According to DFT-r2SCAN, Ba2 Lu1 O6 Pu1 (C2/m) has an energy given off on taking up CO2 of 1.91 eV per molecule and a mass that the first step takes up as CO2 of 8.4 %.
According to DFT-r2SCAN, double perovskite Ba2MnWO6 (Fm-3m) has an energy given off on taking up CO2 of 1.62 eV per molecule and a mass that the first step takes up as CO2 of 8.4 %.
According to DFT-r2SCAN, Li1 O6 Sb1 Sr3 (R-3c) has an energy given off on taking up CO2 of 2.07 eV per molecule and a mass that the first step takes up as CO2 of 21.1 %.
According to DFT-r2SCAN, double perovskite LiSr2OsO6 has an energy given off on taking up CO2 of 1.37 eV per molecule and a mass that the first step takes up as CO2 of 18.8 %.
According to DFT-r2SCAN, Ba2EuNbO6 (I4/m) has an energy given off on taking up CO2 of 2.06 eV per molecule and a mass that the first step takes up as CO2 of 8.3 %.